DFT results

According to vdW-DF3-opt1, the point defect Si_Ti in 211 MAX phase Ti2AlC (1 in 16) has a density of electronic states g(E) within roughly 0.4 eV on either side of the Fermi level of 0.415 states/eV per atom.
At the PBEsol level, a neutral Te vacancy in SrLaAgS2Te (Cmcm) (36-atom cell, from the pure elements) shows a defect formation energy of 2.23 eV.
According to RS-DDH, monoclinic YWN3 (C2/c) has a calculated band gap of 3.38 eV.
According to HISS+SOC, the (001) surface plane of orthorhombic rubidium pentafluoroantimonate (Rb2SbF5) (Cmcm) (6.8 Å film) has an E_vac − E_CBM of 1.24 eV.